r2SCAN gives Gd_Ta in orthorhombic SBT (Cmc21) a Bader charge of the Gd atom (defect charge 0) of 2.20 e and a Bader charge of the Gd atom (defect charge -2) of 2.18 e.